isolated Ag adatom on W(100) by r2SCAN+rVV10 (remark: the slab's magnetism may be an artefact) => distance to the nearest W atom (at the easiest hop's saddle) 2.72 Å, height above the clean surface's outermost atom (at the easiest hop's saddle) 2.37 Å, Bader charge (at the easiest hop's saddle) -0.29 e, magnitude of its Hirshfeld spin moment (at the easiest hop's saddle) 0.00 μB